First-principles data

[PET-OMat-S (machine-learned potential)] HfZrPd2Sn2 (P-4m2), 2 + 2 superlattice: average volume per atom = 21.6 Å3/atom
[LDA] Al4P3N (Amm2, No. 38): formation energy per atom = -0.67 eV per atom
[PET-MAD-S 1.6 (machine-learned potential)] PtPdSe4 (P2/m) (remark: doubtful: it relaxed to a cell whose proportions differ from the given one's by over 8%): bulk modulus B = 29 GPa
[r²SCAN] titanium molybdenum tungsten selenide (Ti2MoWSe8) (P-6m2, No. 187), (2,2) superlattice (remark: doubtful: it includes the strain energy of another functional's geometry): formation energy per atom = -0.90 eV per atom
[PET-MAD-S 1.6 (machine-learned potential)] hafnium titanium tantalum nitride (HfTiTa2N4) (Pmm2, No. 25), (1,1) superlattice: polycrystalline shear modulus in the Voigt-Reuss-Hill approximation = 193.6 GPa, modulus of elasticity (Hill average) = 464.3 GPa, Voigt-Reuss-Hill Poisson ratio ν_VRH = 0.199, speed of sound (longitudinal, polycrystalline) = 6.369 km s⁻¹, aggregate shear-wave velocity VS = 3.904 km s⁻¹, θD^el = 585.4 K
[rev-vdW-DF2] molybdenum telluride (MoTe2), sheet, bilayer, one layer rotated by 180°, Te directly above Mo: electron affinity (EA) = 4.08 eV
[rev-vdW-DF2] CdSiSeTe2, sheet (remark: doubtful): N(E) within ~0.2 eV of EF = 0.375 states/eV per atom
[HSE06] yttrium bismuth scandium oxide (YBiSc2O6) (P-3m1, No. 164), (1,1) superlattice: calculated E_gap = 2.42 eV
[HSE06@PBE] platinum oxide (PtO2), sheet, bilayer, one layer rotated by 180°, O directly above O: electron affinity (EA) = 5.04 eV
[PBE] Hf2NbWO8 (P1), 2 + 2 superlattice: formation energy per atom = -2.76 eV per atom
[r2SCAN+rVV10] platinum palladium silicide (PtPdSi2) (P21/m, No. 11): calculated E_gap = 0.00 eV
[r²SCAN] cesium rubidium gold telluride (CsRbAu2Te2) (Pmm2, No. 25), (1,1) superlattice: effective mass of electrons = 0.44 m0
[LDA] WSeTe, sheet, two layers, turned 180°, Se over Te (remark: doubtful): ionisation energy = 4.32 eV
[PBEsol] indium aluminum gallium nitride (In4AlGaN6) (Pc, No. 7), (2,2) superlattice: average volume per atom = 13.9 Å3/atom
[PET-MAD-S 1.6 (machine-learned potential)] Ga3AlSb2As2 (Amm2, No. 38), (1,1) superlattice: polycrystalline shear modulus in the Voigt-Reuss-Hill approximation = 34.50 GPa, modulus of elasticity (Hill average) = 86.04 GPa, maximum phonon frequency at Γ (simulation cell) = 335.6 cm-1, Voigt-Reuss-Hill Poisson ratio ν_VRH = 0.247, calculated Vickers hardness (empirical relation) = 5.209 GPa, speed of sound (longitudinal, polycrystalline) = 4.506 km s⁻¹
[PBE+D3(BJ)] InGaSTe, sheet, two layers, turned 180°, S over a hollow (remark: doubtful): ionisation energy = 4.67 eV
[PBE] In2GaP2Sb (P3m1, No. 156) (remark: doubtful: it includes the strain energy of another functional's geometry): formation energy per atom = -0.15 eV per atom
[rev-vdW-DF2] Be4IBr6Cl (Pm, No. 6), (1,1) superlattice: formation energy per atom = -1.24 eV per atom
[MACE-MPA-0 (machine-learned potential)] FePdNi2 (Pmm2): formation energy per atom = -0.06 eV per atom
[PBE] NbW2CrAsP (Pm, No. 6), (2,2) superlattice: N(E) within ~0.4 eV of EF = 0.565 states/eV per atom
[PBE] scandium niobium vanadium silicide (Sc2NbVSi4) (Pm, No. 6), (1,1) superlattice: formation energy per atom = -0.66 eV per atom
[LDA] TaWSe4 (P-6m2): N(E) within ~0.4 eV of EF = 0.372 states/eV per atom
[HSE06] Si, sheet, two layers, parallel, Si over a hollow: calculated E_gap = 0.00 eV
[PBEsol] potassium lanthanum bismuth antimonide (K2La2BiSb) (Imm2, No. 44), (1,1) superlattice: average distance d_avg from Sb to the 9 nearest atoms = 3.483 Å